First-principles data

crystal; space group; theory; atomic volume [Å³/atom]
AlTiO3; R32; DFT-r2SCAN; 9.5
V8Si3Te7; Amm2; DFT-PBEsol; 21.6